bilayer of α-In2Se3-type Al2Te3 (fourfold side down) in AbBcA BcCaB stacking, site order: bottom to top, uppercase = anion
functional: r²SCAN+rVV10
remark: rough, as the gap is nearly or fully closed
vertical distance between the nearest atomic planes of adjacent layers: 3.543 Å
interlayer shear mode frequency in the rigid-layer approximation: 11.6 cm⁻¹
wavenumber of the rigid-layer breathing mode: 19.8 cm⁻¹

the aqueous cleavage of the Si-Br bond of Si(SiH3)3-Br (a cluster model of silicon after a halogen's etch) by acid hydrolysis with H3O⁺, 4 further explicit waters, etchant at 1 mol/L, associative path
functional: ωB97M-V/SMD//B3LYP-D4
remark: this method missed its lab check; no saddle was found, so a constrained structure stands in for it; probably too high, as the hydronium must stay beside the bond
relative Gibbs energy of TS1 (Si-O formation, 25 °C, separated reactants taken as zero): 47.9 kJ/mol

cubic BN (F-43m) with O/(O+N) = 6.25% (5.3×10²¹ cm⁻³), non-SOC calculation, ordered array of neutral impurities, host at its undoped r2SCAN lattice constants
functional: LAK on r²SCAN geometries
remark: not checked against measurements
VBM energy of the doped crystal relative to the pristine VBM, after alignment at the host cores: -0.233 eV
band-unfolding weight of the VBM state: 98 %
atom-projected weight of O at the valence band edge EV: 3.8 %
change in CBM energy due to doping, with the host atom cores as reference: -0.229 eV
spectral weight retained by the conduction band edge: 98 %
percentage contribution of oxygen to the conduction band minimum (CBM): 3.2 %

wurtzite AlN (P63mc), Zn on Al's site next to a vacancy of Al, charge 0, spin 1, about Cs symmetry, nucleus: Al with 4 N at 1.85 to 1.90 Å, 4.66 Å from the atom with the most spin, mean of 2 alike
functional: PBEsol on HSE06 geometries
remark: the ground state is unsure; may be spin-contaminated; the isotropic part lacks core polarization
isotropic ²⁷Al HFCC: 8.98 MHz
b(²⁷Al) = (A∥ − A_iso)/2: -0.34 MHz

O interstitial at the SiO₂/Si₀.₇₅Ge₀.₂₅(001) interface (Si₀.₇₅Ge₀.₂₅ strained to Si), in Si₀.₇₅Ge₀.₂₅, 1.7 Å from interface 1, bonds to 3 Si in charge state +2, to 2 Si in charge state 0
functional: r²SCAN
remark: one site in one model; its rebonding leaves an atom further out short of a bond; the same calculation in HSE06 missed its lab check
effective correlation energy U (negative for negative-U behavior), charge state +1: -1.35 eV

amorphous InGaZnO_x (In/Ga/Zn molar ratio 1/3/6), Ga atom (bonded to 4 O; 3.96 Å from the defect) at an O vacancy holding one H (charge +1; as H on metal; the missing O was bonded to 4 Zn; nearest metals Zn at 2.0 Å, Zn at 2.0 Å, Zn at 2.9 Å, Zn at 2.9 Å and Zn at 3.3 Å)
functional: LAK on r²SCAN geometries
remark: such values missed their lab check; a learned potential made the glass; the sign means little, as η is near 1
C_Q(⁷¹Ga): 9.8 MHz

InCl3 adsorbed on bare monoclinic ZrO2(-111), coverage 0.75 per nm², intact
functional: r²SCAN+rVV10
remark: not checked against measurements; counts from the monomer, though the vapour can be largely dimers
adsorbate binding energy Eb (more negative = stronger binding): -2.98 eV

a 2-atom In cluster on monolayer MoSe2, lowest form found, unreacted with the surface
functional: PBEsol
remark: the same calculation in r2SCAN+rVV10 missed its lab check
island binding energy per atom with respect to well-separated adatoms (> 0 if bound): 0.18 eV
energy required to detach a single atom from the cluster onto the bare surface as an isolated adatom: 0.37 eV
average binding energy per atom of the supported cluster, free-atom reference (positive = bound): 1.39 eV

cubic BAs (F-43m), B-site Si adjacent to B-site Si, most stable configuration of each charge state
functional: HSE06
remark: the pair may not be bound; not checked against measurements
change in charged-state formation energy at EF = VBM, q = +1, hydrostatic ΔV/V = -1.5%: 371 meV
change in charged-state formation energy at EF = VBM, q = +1, hydrostatic ΔV/V = +1.5%: -359 meV
ΔEf at -2% biaxial strain in the (001) plane, lowest-energy defect orientation, q = +1, EF = E_VBM: 760 meV
ΔEf at +2% biaxial strain in the (001) plane, lowest-energy defect orientation, q = +1, EF = E_VBM: -648 meV
formation energy at -1% strain under [110] uniaxial stress relative to the unstrained crystal, charge state +1, energetically most favourable orientation, Fermi level at the valence band maximum: 199 meV
formation energy at +1% strain under [110] uniaxial stress relative to the unstrained crystal, charge state +1, energetically most favourable orientation, Fermi level at the valence band maximum: -160 meV

H-passivated 4H-SiC(0001), one H on each outermost Si, after 12.2 H per nm² have been taken up, 0.98 nm² slab cell
functional: r²SCAN+rVV10
remark: a rebuilt layer, which a real surface needn't reach; on the hexagonally stacked one of this polytype's two terraces
mean Bader charge of added H bonded to 1 C: 0.02 e
d_H-C (avg.), added H bound to 1 C: 1.093 Å

α-cristobalite SiO2(101) with 4.9 single silanols per nm², C atom (bonded to H, O and 2 C) of intact adsorbed GaMe2(OiPr), coverage 0.61 per nm²
functional: HSE06 ΔSCF on r²SCAN+rVV10 geometries
remark: not checked against measurements
core-level C 1s binding-energy shift (relative to C bonded to H, O and 2 C in gaseous GaMe2(OiPr)): 0.23 eV

non-crystalline In-Ga oxide of metal composition In:Ga = 1:2, Ga atom (bonded to 4 O; 2.37 Å from the defect) at interstitial H (charge -1; as a hydroxyl; nearest metals Ga at 2.4 Å, In at 2.6 Å, Ga at 2.7 Å, Ga at 2.8 Å and Ga at 3.1 Å)
functional: HSE06 on r²SCAN geometries
remark: such values missed their lab check; a learned potential made the glass; metals trap two of the electrons, and in HSE06 such forms are almost never as stable as charge +1; includes a lasting rearrangement of the glass
C_Q(⁷¹Ga): -30.1 MHz

zircon-type HfSiO₄, O-site F adjacent to Si-site P, charge -1, spin 1/2, about C1 symmetry, nucleus: Hf with 8 O at 2.04 to 2.29 Å, 3.46 Å from the atom with the most spin
functional: r²SCAN on HSE06 geometries
remark: this charge is never the stable one; the isotropic part lacks core polarization
¹⁷⁷Hf Fermi contact hyperfine interaction: -5.67 MHz
axial part (A∥ − A_iso)/2 of the ¹⁷⁷Hf hyperfine tensor: -0.19 MHz

amorphous In-Zn oxide (In:Zn = 1:1), O atom (bonded to 2 In and 2 Zn; 3.75 Å from the defect) at an O vacancy with one H 2.2 Å away (charge -1; as H on metal; the missing O was bonded to 2 In and 1 Zn; the metals nearest to the vacant site are Zn at 1.7 Å, In at 1.7 Å, In at 1.9 Å, Zn at 3.1 Å and Zn at 3.5 Å)
functional: r²SCAN
remark: not checked against measurements; a learned potential made the glass; it may ionize in a larger cell; metals trap two of the electrons, and in HSE06 such forms are almost never as stable as charge +1; without the cell's charged background, about 0.2 eV higher per unit of positive charge; with the core hole its sign may differ
initial-state O 1s core-level shift (CLS) from the mean O binding energy in the defect-free film: -0.07 eV
initial-state chemical shift of the O 1s XPS binding energy from the same atom's defect-free value: -0.22 eV

H-Si(110) surface with each top Si atom singly terminated, etch step (*Si)(*SiH)Si(OH)2 + HF(g) → (*SiH)SiF(OH)2 + *SiH (HF breaking the Si-Si back bond; once the site has reacted with 1 H2O), A_cell = 1.25 nm²
functional: HSE06-D3(BJ)//r²SCAN+rVV10 with a CCSD(T) cluster correction
remark: not checked against measurements
adsorption energy E_ads before reaction (negative = exothermic): -0.47 eV
ΔE_rxn from isolated reactants to product: -2.05 eV

an O vacancy in amorphous Ga-Zn oxide (Ga:Zn = 1:5)
functional: DD-PBE0
remark: a learned potential made the glass; not checked against measurements
sample-to-sample standard deviation of the long-range migration barrier out of the deepest site, charge state +2: 0.12 eV

anatase TiO2 with 1 Be for Ti and 2 Sb for Ti in 16 formula units, lowest arrangement found, stress-free, space group P1
functional: DD-PBE0 on r²SCAN+rVV10 geometries
remark: not checked against measurements
calculated band-gap energy: 3.9 eV

an O vacancy near the interface of HfO2 on Ge(001), 0.4 Å into the amorphous HfO2 from interface 1, the upper (001) face of Ge against HfO2, total charge +2, reaction: H in the O vacancy + H on a nearby anion → the vacancy + H2
functional: HSE06
remark: one path at one site in one model; not checked against measurements
forward reaction barrier: 1.63 eV

H loss from SiHCl₃* to give SiCl₃* and H* on the Si-terminated (111) facet of CoSi₂ already carrying 16.1 Si adatoms per nm², slab cell with a surface area of 1.12 nm²
functional: rev-vdW-DF2
stretched Si-H bond length in the TS geometry (bond breaking): 1.67 Å
imaginary frequency of the transition state (magnitude, rigid slab): 240 cm⁻¹
net Bader charge of the adsorbate at the transition state: -0.35 e
zero-point vibrational energy correction to the forward reaction barrier: -0.11 eV

reaction CH3* → CH2* + H* on Si-terminated MnP-type RhSi(011) (axes b < a < c) precovered with 8.8 CH3 per nm², slab cell with a surface area of 1.58 nm²
functional: optB88-vdW//rev-vdW-DF2
remark: the same calculation in rev-vdW-DF2 missed its lab check on clean surfaces' barriers; the layer rearranges into a lower form than its reference; the layer has a lower arrangement that the search missed; counts from the reactant's rearranged layer; the search may have missed a lower arrangement of the layer
Ea from the adsorbed reactant: 0.83 eV

bare cubic TaN(100), distorted, surface N atom (bonded to 4 Ta, and to Sn of the adsorbate; 0.3 Å above the adsorbate-free surface's top heavy atom) beside intact adsorbed Sn(NMe2)4, coverage 0.65 per nm²
functional: r²SCAN+rVV10
remark: the thin slab distorts; the surface is metastable, as it has a lower form; at best metastable, as a reacted form is lower
min. N-Ta bond distance: 2.19 Å
maximum N–Ta bond length: 2.27 Å
N–Sn bond length to the adsorbate: 2.27 Å

intermediate of the gas-phase ligand exchange Mo((CH3)3CN)2(N(CH3)2)2 + AlH(CH3)2 → MoH((CH3)3CN)2(N(CH3)2) + Al(N(CH3)2)(CH3)2, 2S+1 = 1, both reactant-side and product-side bonds present
functional: ωB97X-D3(BJ)
distance between the Mo and N atoms whose bond is broken in the reaction: 2.21 Å
MBO of the Mo–N bond that breaks in the reaction: 0.48
distance between the Al and H atoms whose bond is broken in the reaction: 1.69 Å
MBO of the Al–H bond that breaks in the reaction: 0.49
separation of the molybdenum and hydrogen atoms between which the reaction forms a bond: 1.92 Å
Mo-H Mayer bond order (bond formed by the reaction): 0.37

GaN (0001) face bearing NH₃ on one in four first-layer Ga atoms and NH₂ on all the others, once it has adsorbed 7.6 HCl/nm², 1.05 nm² slab cell
functional: r²SCAN+rVV10
remark: a rebuilt layer, which a real surface needn't reach; the polar slab has an unscreened field
mean Bader charge before the modification, lifted surface Ga bonded to 1 Cl of the added atoms: 1.68 e
post-modification mean Bader charge, lifted surface Ga bonded to 1 added Cl: 1.73 e

gas-phase abstraction pathway from RhH(CO)₄ + Cl to Rh(CO)₄ + HCl
functional: transition-state theory with Eckart tunneling on ωB97M-V//ωB97X-D3(BJ)
remark: not checked against measurements; in ωB97M-V at 300 °C it's limited by collisions, so only an upper bound; overstated, as the saddle lies below the reactants
decadic logarithm of the reaction rate constant in cm³ per molecule per second at 100 °C in the high-pressure limit: -9.4
decadic logarithm of the reaction rate constant in cm³ per molecule per second at 200 °C in the high-pressure limit: -9.3
decadic logarithm of the reaction rate constant in cm³ per molecule per second at 300 °C in the high-pressure limit: -9.3
decadic logarithm of the reaction rate constant in cm³ per molecule per second at 400 °C in the high-pressure limit: -9.3